DFT results

- Cd2Hg2S3Se [Pm]: DFT-PBEsol K0 58 GPa
- (11-20) CrIr2Pd surface [R-3m], 13.4 Å thick film: vdW-DF-C09 E_vac − EF 4.66 eV